Formula  Symmetry  Case  Theory  Remark  Result
Ti2IrCo2Al  Amm2  (010) surface, 5.6 Å film  PBEsol  -  density of states within about 0.2 eV of the Fermi level 0.912 states/eV per atom
orthorhombic NiFe  Cmmm, No. 65  (010) slab, 10.8 Å thin film  PBE  -  density of states within about 0.2 eV of the Fermi level 0.813 states/eV per atom; spin polarisation near the Fermi level -71.13 %; largest spin moment on one atom 2.944 μB
monoclinic Pt2Pd3  C2/m, No. 12  (100) slab, 8.1 Å thin film  WC  -  density of states within about 0.2 eV of the Fermi level 2.061 states/eV per atom
delta′-NbN  P6_3/mmc, No. 194  (10-10) slab, 5.2 Å thin film  PBEsol  -  density of states within about 0.2 eV of the Fermi level 0.785 states/eV per atom
orthorhombic W3Ge2Si4  Fmm2, No. 42  (100) slab, 4.6 Å thin film  PBE  -  density of states within about 0.2 eV of the Fermi level 0.692 states/eV per atom
TiTa  Cmmm  (010) surface, 9.3 Å film  PBEsol  -  density of states within about 0.2 eV of the Fermi level 1.897 states/eV per atom
B-phase VO2  -  (001) slab, 18.5 Å thin film  r2SCAN+D3(BJ)-ATM  -  density of states within about 0.2 eV of the Fermi level 0.325 states/eV per atom; spin polarisation near the Fermi level 100 %; largest spin moment on one atom 1.014 μB
hexagonal TaNbC2  P-6m2, No. 187  (11-20) slab, 5.5 Å thin film  PBEsol  -  density of states within about 0.2 eV of the Fermi level 0.268 states/eV per atom
tetragonal GaAl2  I4/mmm, No. 139  (001) slab, 11.7 Å thin film  SCAN  doubtful  density of states within about 0.2 eV of the Fermi level 0.382 states/eV per atom
tetragonal Hf3CN2  I4/mmm, No. 139  (110) slab, 6.9 Å thin film  PBE  -  density of states within about 0.2 eV of the Fermi level 0.233 states/eV per atom
CoAuSi2  Pmn21  (100) surface, 5.2 Å film  r2SCAN  -  density of states within about 0.2 eV of the Fermi level 0.444 states/eV per atom
InCu3O2  R-3m  -  RPBE  -  density of states within about 0.2 eV of the Fermi level 0.086 states/eV per atom
NaCl-type GdN  -  (001) slab, 19.7 Å thin film  PBE  doubtful  density of states within about 0.2 eV of the Fermi level 0.031 states/eV per atom; spin polarisation near the Fermi level 81.26 %
hexagonal VMoN2  P6_3/mmc, No. 194  (10-10) slab, 4.8 Å thin film  PBE  -  density of states within about 0.2 eV of the Fermi level 0.577 states/eV per atom
tetragonal LaC2  I4/mmm  (001) surface, 13.1 Å film  PBEsol  -  density of states within about 0.2 eV of the Fermi level 0.330 states/eV per atom
trigonal TaNb2Ru9  P-3m1, No. 164  (0001) slab, 6.7 Å thin film  PBEsol  -  density of states within about 0.2 eV of the Fermi level 1.282 states/eV per atom
delafossite PtCoO2  -  (11-20) slab, 8.6 Å thin film  PBE  -  density of states within about 0.2 eV of the Fermi level 0.558 states/eV per atom
C14 Laves phase CaLi2  P63/mmc  (10-10) surface, 10.6 Å film  vdW-DF-cx  -  density of states within about 0.2 eV of the Fermi level 0.743 states/eV per atom
WMoN  P2/m  (110) surface, 7.4 Å film  PBEsol  -  density of states within about 0.2 eV of the Fermi level 0.653 states/eV per atom
HfZrSi2  -  (010) film, about 11 Å thick (on the ordered crystal's own axes), with Ti for the outermost Zr  PBE  -  density of states within about 0.2 eV of the Fermi level 0.618 states/eV per atom; spin polarisation near the Fermi level -2.52 %; largest spin moment on one atom 0.489 μB
tetragonal CaCoNiAs2  I-4m2, No. 119  (100) slab, 4.0 Å thin film  PBEsol  -  density of states within about 0.2 eV of the Fermi level 0.646 states/eV per atom; largest spin moment on one atom 0.000 μB
Ga  Cmce  (001) surface, 13.4 Å film  PBE  doubtful  density of states within about 0.2 eV of the Fermi level 0.216 states/eV per atom
LiZnP  -  film with its surfaces parallel to the (110) planes, thickness ≈ 8 Å, Hg substituted for the outermost Li  r2SCAN  -  density of states within about 0.2 eV of the Fermi level 0.344 states/eV per atom
TaGa2Al  -  film with its surfaces parallel to the (100) planes, roughly 8 angstroms thick  optB86b-vdW  -  density of states within about 0.2 eV of the Fermi level 0.505 states/eV per atom